Relaxed structures from a DFT study of Ag on Si's site at the 90° Shockley partial in Si (Fd-3m)

They can include metastable forms and reference structures, such as a clean host or a free molecule. Learned potentials proposed many of the starting structures, and made any amorphous part.

The defect in the dipole's cell (AgSi575, charge -1), relaxed in r2SCAN:
576
Lattice="18.8602 -18.9094 0.0129 21.0645 18.9094 -0.0214 0 0 15.3992" pbc="T T T"
Si 19.638 -16.155 0.017
Si 21.821 -15.338 0.02
Si 15.067 -13.002 0.012
Si 21.714 -12.978 0.027
Si 17.287 -12.208 0.013
Si 23.901 -12.147 0.017
Si 10.548 -9.866 0.015
Si 23.882 -9.803 0.019
Si 8.266 -5.883 0.011
Si 15.102 -5.918 0.027
Si 21.752 -5.894 0.005
Si 28.344 -5.933 0.021
Si 28.389 -3.587 0.029
Si 8.19 -3.509 0
Si 15.183 -3.546 0.011
Si 21.858 -3.536 0.007
Si 3.683 -2.755 0.021
Si 17.452 -2.756 0.009
Si 24.092 -2.747 0
Si 17.742 -0.405 0.014
Si 1.082 0.394 0.028
Si 19.98 0.404 -0.006
Si 34.014 2.7 0.013
Si 7.331 2.796 0.005
Si 20.259 2.753 0.005
Si 13.742 2.891 0.018
Si 29.331 3.432 0.045
Si 22.51 3.548 0.005
Si 36.222 3.543 0.004
Si 15.951 3.604 0.009
Si 29.359 5.829 0.02
Si 16.011 5.939 0.011
Si 22.616 5.906 0.004
Si 31.605 6.641 -0.003
Si 18.222 6.71 0.004
Si 24.861 6.68 0.007
Si 24.894 9.047 0.003
Si 11.635 9.061 -0.004
Si 18.246 9.056 0.006
Si 13.842 9.822 0.028
Si 20.455 9.849 -0.001
Si 27.13 9.829 0.015
Si 20.424 12.204 -0.004
Si 27.109 12.205 0.002
Si 16.021 12.936 -0.012
Si 22.634 12.995 -0.005
Si 22.539 15.354 -0.007
Si 18.105 16.129 -0.011
Si 3.349 -0.396 0.082
Si 7.628 0.432 0.072
Si 13.826 12.155 0.059
Si 30.601 -2.858 0.156
Si 13.351 0.607 0.265
Si 31.137 -0.615 0.659
Si 11.135 0.616 1.256
Si 33.339 -0.619 1.657
Si 20.516 -9.781 1.823
Si 11.729 -3.429 1.807
Si 10.573 2.868 1.761
Si 16.318 -16.155 1.942
Si 18.52 -15.352 1.939
Si 18.409 -13 1.937
Si 25.003 -12.947 1.928
Si 13.89 -12.268 1.936
Si 20.59 -12.138 1.932
Si 13.905 -9.872 1.923
Si 27.166 -9.814 1.915
Si 29.389 -9.098 1.93
Si 9.437 -9.043 1.944
Si 22.739 -9.028 1.927
Si 29.398 -6.778 1.934
Si 22.842 -6.677 1.93
Si 9.445 -6.638 1.931
Si 25.056 -5.904 1.92
Si 11.701 -5.83 1.872
Si 18.533 -3.557 1.938
Si 4.837 -3.533 1.95
Si 25.148 -3.55 1.926
Si 33.75 -2.906 1.926
Si 14.07 -2.711 1.912
Si 20.779 -2.743 1.93
Si 21.05 -0.394 1.91
Si 27.617 -0.426 1.884
Si 23.323 0.397 1.863
Si 37.707 0.396 1.913
Si 23.622 2.745 1.917
Si 4.061 2.776 1.941
Si 16.966 2.753 1.938
Si 32.728 3.378 1.929
Si 19.192 3.547 1.934
Si 25.916 3.494 1.915
Si 6.215 3.619 1.907
Si 12.709 3.728 1.923
Si 32.716 5.795 1.917
Si 19.295 5.902 1.93
Si 25.989 5.87 1.92
Si 12.728 6.035 1.932
Si 14.944 6.737 1.936
Si 21.52 6.698 1.928
Si 8.325 6.772 1.865
Si 28.271 9.03 1.938
Si 14.95 9.065 1.947
Si 21.555 9.058 1.927
Si 17.15 9.846 1.93
Si 23.781 9.846 1.926
Si 17.118 12.189 1.928
Si 23.759 12.211 1.924
Si 19.31 12.987 1.922
Si 25.983 13.009 1.927
Si 19.213 15.337 1.915
Si 21.398 16.142 1.916
Si 21.081 18.501 1.926
Si 16.163 -9.111 1.963
Si 16.218 -6.725 1.961
Si 31.591 -6.016 2.021
Si 18.47 -5.929 1.964
Si 27.363 -2.784 1.955
Si 7.06 -2.702 1.957
Si 14.534 -0.38 2.011
Si 4.473 0.426 2.003
Si 16.751 0.398 1.964
Si 30.382 2.644 2.029
Si 28.251 6.63 1.96
Si 31.575 -3.692 2.09
Si 6.787 -0.334 2.107
Si 29.813 0.338 2.321
Si 11.235 -0.343 3.463
Si 34.239 0.313 3.677
Si 9.461 3.687 3.695
Si 26.044 -9.066 3.84
Si 12.795 -9.042 3.846
Si 12.815 -6.64 3.824
Si 10.666 -2.651 3.753
Si 24.117 -2.711 3.849
Si 24.32 -0.371 3.825
Si 36.561 -0.423 3.784
Si 1.102 0.408 3.846
Si 26.531 0.39 3.776
Si 33.962 2.67 3.829
Si 13.683 2.779 3.828
Si 22.524 3.542 3.845
Si 36.179 3.484 3.837
Si 22.628 5.906 3.847
Si 9.437 6.012 3.765
Si 24.876 6.684 3.844
Si 24.912 9.061 3.845
Si 20.415 12.194 3.848
Si 27.152 12.253 3.846
Si 22.622 12.985 3.846
Si 22.521 15.341 3.841
Si 18.108 16.142 3.838
Si 19.641 -16.143 3.869
Si 21.814 -15.303 3.871
Si 15.016 -13.078 3.858
Si 21.692 -12.941 3.865
Si 17.223 -12.317 3.861
Si 23.896 -12.174 3.858
Si 17.253 -10.012 3.851
Si 10.56 -9.871 3.862
Si 23.827 -9.83 3.857
Ag 19.455 -9.032 3.865
Si 26.087 -6.739 3.851
Si 19.687 -6.631 3.853
Si 28.304 -6.041 3.854
Si 15.084 -5.89 3.863
Si 8.329 -5.804 3.864
Si 21.831 -5.802 3.857
Si 28.331 -3.733 3.863
Si 34.818 -3.616 3.88
Si 15.145 -3.509 3.87
Si 21.904 -3.475 3.852
Si 8.315 -3.387 3.854
Si 3.657 -2.764 3.864
Si 17.439 -2.757 3.867
Si 3.333 -0.403 3.871
Si 17.73 -0.403 3.922
Si 13.433 0.421 3.902
Si 19.999 0.397 3.872
Si 20.273 2.749 3.855
Si 26.996 2.712 3.876
Si 7.285 2.9 3.857
Si 15.9 3.553 3.857
Si 29.36 5.825 3.915
Si 15.989 5.905 3.859
Si 31.612 6.634 3.854
Si 18.205 6.688 3.853
Si 11.633 6.772 3.852
Si 18.236 9.038 3.85
Si 11.63 9.092 3.859
Si 13.85 9.814 3.878
Si 20.444 9.838 3.852
Si 27.152 9.86 3.854
Si 13.84 12.136 3.91
Si 16.019 12.952 3.862
Si 30.466 -2.873 4.025
Si 29.329 3.428 3.979
Si 7.7 0.609 4.123
Si 29.912 -0.622 4.529
Si 9.905 0.609 5.122
Si 27.699 -0.611 5.522
Si 10.44 2.853 5.627
Si 11.72 -3.44 5.737
Si 33.411 -0.443 5.718
Si 37.694 0.387 5.705
Si 8.34 6.753 5.713
Si 21.102 18.508 5.742
Si 16.294 -16.165 5.787
Si 18.503 -15.363 5.798
Si 18.401 -13.009 5.791
Si 25.002 -12.932 5.793
Si 13.936 -12.219 5.783
Si 20.586 -12.151 5.802
Si 13.933 -9.84 5.772
Si 27.173 -9.823 5.754
Si 16.19 -9.096 5.751
Si 29.384 -9.067 5.791
Si 9.435 -9.049 5.787
Si 22.732 -9.047 5.793
Si 16.234 -6.72 5.755
Si 22.824 -6.7 5.786
Si 29.394 -6.745 5.802
Si 9.444 -6.647 5.784
Si 31.599 -6.006 5.844
Si 18.484 -5.928 5.753
Si 25.033 -5.938 5.782
Si 11.696 -5.838 5.76
Si 4.821 -3.551 5.779
Si 18.548 -3.562 5.782
Si 25.096 -3.601 5.78
Si 27.305 -2.894 5.771
Si 33.704 -2.803 5.786
Si 7.029 -2.705 5.77
Si 14.031 -2.705 5.815
Si 20.792 -2.742 5.78
Si 21.068 -0.395 5.794
Si 4.314 0.419 5.82
Si 16.594 0.403 5.843
Si 23.308 0.41 5.773
Si 16.954 2.747 5.783
Si 4.065 2.788 5.778
Si 23.601 2.758 5.782
Si 19.188 3.54 5.776
Si 25.876 3.53 5.781
Si 32.854 3.5 5.787
Si 6.224 3.641 5.8
Si 12.654 3.582 5.754
Si 12.696 5.928 5.762
Si 19.293 5.899 5.776
Si 25.973 5.896 5.78
Si 32.781 5.875 5.777
Si 14.91 6.694 5.784
Si 21.521 6.689 5.773
Si 28.229 6.665 5.809
Si 14.933 9.034 5.799
Si 21.555 9.049 5.773
Si 28.262 9.05 5.786
Si 17.141 9.814 5.776
Si 23.781 9.834 5.772
Si 17.121 12.156 5.772
Si 23.754 12.199 5.768
Si 19.306 12.986 5.771
Si 25.976 12.994 5.769
Si 19.217 15.343 5.766
Si 21.405 16.146 5.766
Si 20.514 -9.798 5.9
Si 31.578 -3.684 5.898
Si 6.522 -0.369 5.882
Si 14.271 -0.342 5.946
Si 30.632 2.675 5.891
Si 31.229 0.366 6.177
Si 9.812 -0.373 7.307
Si 26.78 0.333 7.539
Si 10.415 -2.682 7.593
Si 24.457 -0.406 7.641
Si 34.517 0.366 7.601
Si 9.458 3.678 7.586
Si 9.43 6.001 7.639
Si 19.639 -16.155 7.72
Si 21.823 -15.341 7.722
Si 15.069 -13.002 7.716
Si 21.717 -12.982 7.706
Si 17.289 -12.207 7.719
Si 23.902 -12.147 7.709
Si 10.551 -9.866 7.715
Si 17.263 -9.842 7.72
Si 23.887 -9.803 7.701
Si 12.789 -9.061 7.692
Si 26.1 -9.035 7.689
Si 12.836 -6.674 7.667
Si 19.526 -6.687 7.722
Si 26.134 -6.696 7.703
Si 8.266 -5.883 7.707
Si 15.104 -5.919 7.681
Si 21.753 -5.894 7.712
Si 28.345 -5.932 7.725
Si 28.389 -3.586 7.732
Si 34.809 -3.639 7.686
Si 8.19 -3.509 7.696
Si 15.184 -3.546 7.697
Si 21.858 -3.535 7.711
Si 3.683 -2.755 7.718
Si 17.453 -2.756 7.7
Si 24.093 -2.747 7.702
Si 17.743 -0.405 7.713
Si 36.726 -0.417 7.664
Si 1.083 0.394 7.731
Si 19.98 0.405 7.696
Si 27.024 2.694 7.668
Si 34.014 2.7 7.714
Si 7.331 2.796 7.699
Si 20.259 2.753 7.707
Si 13.741 2.891 7.715
Si 29.331 3.431 7.747
Si 22.51 3.548 7.706
Si 36.223 3.543 7.705
Si 15.951 3.604 7.705
Si 29.36 5.829 7.722
Si 16.011 5.939 7.708
Si 22.616 5.906 7.704
Si 31.606 6.641 7.699
Si 11.637 6.738 7.682
Si 18.222 6.71 7.702
Si 24.862 6.68 7.706
Si 24.894 9.047 7.702
Si 11.635 9.061 7.687
Si 18.246 9.056 7.704
Si 13.842 9.822 7.723
Si 20.455 9.849 7.698
Si 27.13 9.829 7.712
Si 20.424 12.204 7.696
Si 27.108 12.205 7.7
Si 16.021 12.936 7.689
Si 22.633 12.995 7.694
Si 22.54 15.354 7.692
Si 18.105 16.129 7.69
Si 19.484 -9.046 7.804
Si 3.35 -0.396 7.779
Si 7.627 0.432 7.769
Si 13.826 12.155 7.757
Si 30.602 -2.857 7.859
Si 13.35 0.607 7.961
Si 31.137 -0.613 8.363
Si 11.134 0.615 8.953
Si 33.342 -0.609 9.362
Si 11.728 -3.428 9.502
Si 10.573 2.867 9.458
Si 16.323 -16.15 9.642
Si 18.524 -15.347 9.645
Si 18.419 -12.991 9.64
Si 25.01 -12.951 9.618
Si 13.894 -12.258 9.637
Si 20.625 -12.196 9.642
Si 13.888 -9.865 9.63
Si 27.186 -9.818 9.607
Si 16.127 -9.069 9.638
Si 29.404 -9.098 9.627
Si 9.431 -9.042 9.64
Si 22.805 -9.037 9.639
Si 29.404 -6.778 9.634
Si 16.175 -6.691 9.639
Si 22.837 -6.686 9.635
Si 9.445 -6.637 9.626
Si 18.418 -5.897 9.638
Si 25.053 -5.907 9.627
Si 11.701 -5.828 9.562
Si 25.144 -3.554 9.629
Si 4.838 -3.533 9.648
Si 18.52 -3.535 9.642
Si 33.751 -2.899 9.629
Si 14.068 -2.712 9.601
Si 20.773 -2.745 9.631
Si 21.048 -0.395 9.614
Si 27.614 -0.428 9.584
Si 23.32 0.394 9.564
Si 37.71 0.399 9.614
Si 23.62 2.743 9.619
Si 4.072 2.759 9.633
Si 16.964 2.757 9.636
Si 32.731 3.383 9.63
Si 19.191 3.55 9.633
Si 25.913 3.492 9.616
Si 6.22 3.614 9.604
Si 12.709 3.726 9.621
Si 32.718 5.799 9.62
Si 19.294 5.904 9.629
Si 25.987 5.869 9.621
Si 12.728 6.034 9.63
Si 14.944 6.736 9.634
Si 21.519 6.7 9.628
Si 8.332 6.769 9.561
Si 28.266 9.03 9.637
Si 14.95 9.064 9.644
Si 21.555 9.059 9.626
Si 17.15 9.845 9.628
Si 23.781 9.847 9.625
Si 17.118 12.187 9.627
Si 23.759 12.212 9.623
Si 19.31 12.986 9.622
Si 25.984 13.01 9.626
Si 19.213 15.336 9.614
Si 21.398 16.14 9.615
Si 21.082 18.498 9.626
Si 20.599 -9.84 9.679
Si 31.596 -6.014 9.722
Si 27.361 -2.785 9.658
Si 7.063 -2.705 9.656
Si 14.532 -0.38 9.706
Si 4.48 0.414 9.701
Si 16.748 0.403 9.659
Si 30.383 2.645 9.731
Si 28.248 6.629 9.66
Si 31.578 -3.69 9.791
Si 6.793 -0.339 9.806
Si 29.811 0.338 10.023
Si 11.235 -0.343 11.162
Si 34.253 0.333 11.378
Si 9.464 3.684 11.395
Si 26.092 -9.068 11.54
Si 12.771 -9.034 11.545
Si 12.798 -6.633 11.523
Si 24.078 -2.756 11.548
Si 10.668 -2.652 11.453
Si 24.296 -0.402 11.524
Si 36.566 -0.42 11.484
Si 1.103 0.402 11.546
Si 26.514 0.371 11.476
Si 33.985 2.7 11.528
Si 13.682 2.777 11.528
Si 22.522 3.543 11.544
Si 36.209 3.529 11.536
Si 22.627 5.907 11.547
Si 9.44 6.009 11.465
Si 24.874 6.685 11.543
Si 24.91 9.061 11.545
Si 20.415 12.193 11.547
Si 27.153 12.253 11.546
Si 22.623 12.984 11.546
Si 22.522 15.34 11.54
Si 18.11 16.143 11.538
Si 19.646 -16.149 11.569
Si 21.832 -15.345 11.571
Si 15.061 -13.013 11.557
Si 21.729 -12.996 11.564
Si 17.285 -12.217 11.56
Si 23.919 -12.189 11.558
Si 10.544 -9.872 11.562
Si 17.258 -9.851 11.557
Si 23.893 -9.845 11.557
Si 19.481 -9.054 11.559
Si 19.522 -6.694 11.556
Si 26.096 -6.74 11.551
Si 28.311 -6.041 11.554
Si 15.061 -5.874 11.563
Si 21.748 -5.9 11.556
Si 8.332 -5.805 11.563
Si 28.334 -3.733 11.563
Si 34.82 -3.614 11.579
Si 15.132 -3.497 11.569
Si 21.851 -3.545 11.552
Si 8.317 -3.389 11.553
Si 3.658 -2.767 11.564
Si 17.423 -2.735 11.566
Si 3.336 -0.407 11.571
Si 17.723 -0.387 11.621
Si 13.434 0.417 11.601
Si 19.996 0.401 11.572
Si 26.984 2.699 11.576
Si 20.271 2.752 11.555
Si 7.289 2.898 11.557
Si 15.898 3.554 11.557
Si 29.354 5.82 11.615
Si 15.988 5.906 11.559
Si 31.605 6.632 11.553
Si 18.204 6.688 11.552
Si 11.635 6.771 11.552
Si 18.234 9.038 11.55
Si 11.638 9.09 11.559
Si 13.856 9.813 11.578
Si 20.443 9.838 11.551
Si 27.15 9.861 11.553
Si 13.844 12.135 11.61
Si 16.021 12.953 11.562
Si 30.468 -2.872 11.725
Si 29.321 3.421 11.679
Si 7.701 0.607 11.822
Si 29.91 -0.62 12.23
Si 9.906 0.607 12.823
Si 27.696 -0.614 13.221
Si 10.44 2.852 13.329
Si 20.587 -9.852 13.443
Si 11.717 -3.438 13.441
Si 33.415 -0.434 13.413
Si 37.696 0.391 13.403
Si 8.346 6.75 13.416
Si 21.103 18.506 13.441
Si 16.298 -16.159 13.486
Si 18.506 -15.36 13.491
Si 18.408 -13.001 13.488
Si 25.009 -12.936 13.503
Si 13.936 -12.21 13.482
Si 20.615 -12.207 13.486
Si 13.908 -9.833 13.466
Si 27.192 -9.826 13.462
Si 16.142 -9.055 13.478
Si 22.792 -9.055 13.478
Si 29.398 -9.067 13.495
Si 9.428 -9.049 13.489
Si 16.188 -6.686 13.478
Si 22.819 -6.709 13.48
Si 29.401 -6.745 13.501
Si 9.443 -6.647 13.487
Si 31.604 -6.004 13.542
Si 18.429 -5.895 13.478
Si 25.03 -5.941 13.475
Si 11.695 -5.836 13.468
Si 4.822 -3.551 13.48
Si 25.092 -3.606 13.478
Si 18.533 -3.538 13.476
Si 27.302 -2.897 13.467
Si 33.706 -2.797 13.482
Si 7.033 -2.708 13.47
Si 14.028 -2.706 13.524
Si 20.785 -2.745 13.479
Si 21.065 -0.396 13.489
Si 4.319 0.409 13.522
Si 16.59 0.409 13.547
Si 23.304 0.407 13.472
Si 4.075 2.773 13.486
Si 16.952 2.751 13.485
Si 23.599 2.756 13.479
Si 19.187 3.542 13.476
Si 25.873 3.529 13.48
Si 32.856 3.504 13.485
Si 6.229 3.637 13.502
Si 12.655 3.58 13.455
Si 12.696 5.926 13.463
Si 19.292 5.901 13.476
Si 25.971 5.895 13.478
Si 32.781 5.878 13.473
Si 14.91 6.693 13.486
Si 21.521 6.69 13.473
Si 28.226 6.665 13.508
Si 14.933 9.033 13.501
Si 21.555 9.05 13.473
Si 28.257 9.05 13.486
Si 17.142 9.813 13.477
Si 23.781 9.835 13.472
Si 17.122 12.154 13.472
Si 23.754 12.2 13.468
Si 19.306 12.985 13.471
Si 25.977 12.994 13.47
Si 19.217 15.341 13.465
Si 21.405 16.144 13.466
Si 31.582 -3.682 13.596
Si 6.527 -0.373 13.583
Si 14.269 -0.341 13.649
Si 30.633 2.676 13.588
Si 31.231 0.368 13.874
Si 9.813 -0.373 15.01
Si 26.779 0.333 15.237
Si 19.478 -9.045 15.319
Si 10.415 -2.682 15.297
Si 24.457 -0.406 15.338
Si 34.517 0.366 15.302
Si 9.458 3.678 15.289
Si 9.43 6.001 15.345
Si 17.258 -9.842 15.4
Si 12.785 -9.06 15.398
Si 26.097 -9.036 15.385
Si 12.834 -6.674 15.38
Si 19.524 -6.686 15.399
Si 26.133 -6.696 15.397
Si 34.81 -3.64 15.382
Si 36.725 -0.416 15.361
Si 27.024 2.694 15.365
Si 11.637 6.738 15.384
